Computed values

Calculations on tetragonal CuZrP2 (P4/nmm) with DFT-HSE06 yield a calculated VBM–CBM gap of 0.00 eV.

Calculations on rhombohedral KAg2BiCl6 (R-3) with DFT-PBEsol yield a calculated VBM–CBM gap of 2.92 eV.

With DFT-HSE06, we obtain for orthorhombic CaZrO3 (Amm2) a calculated VBM–CBM gap of 5.19 eV.

Calculations on monoclinic VReNbS6 (Cm) with PBEsol+DMFT yield a calculated VBM–CBM gap of 0.00 eV.

With DFT-r2SCAN, we obtain for trigonal Ba3HfMn2O9 (P-3m1) (shear strain of +3% between the [0001] and [11-20] directions) a calculated VBM–CBM gap of 1.63 eV.

With HISS, we obtain for VMnAl2 (P4/mmm) (+3% biaxial strain in the (001) plane, other dimensions held) a calculated VBM–CBM gap of 0.00 eV.

With DFT-HSE06, we obtain for delafossite CuAlO2 (R-3m) (-2% strain applied along the [0001] axis) a calculated VBM–CBM gap of 3.69 eV.

Calculations on monoclinic BaBiO3 (C2/m) with AM05 (remark: doubtful: the gap is so narrow that the bands may be crossed or inverted) yield a calculated VBM–CBM gap of 0.09 eV.

With HSE06+D3, we obtain for triclinic C4H4Br2 (P-1) (lattice fixed to that of C4H4I2) a calculated VBM–CBM gap of 3.96 eV.

Calculations on rhombohedral In2Ga5P6Sb (R3m) (biaxial ε_∥ = +1.5%, (0001) plane) with DFT-HSE06 yield a calculated VBM–CBM gap of 0.70 eV.

Calculations on tetragonal Ni5Au2Sn (I4/mmm) with DFT-r2SCAN yield a calculated VBM–CBM gap of 0.00 eV.

With DFT-r2SCAN, we obtain for cubic InBi (Fm-3m) a calculated VBM–CBM gap of 0.00 eV.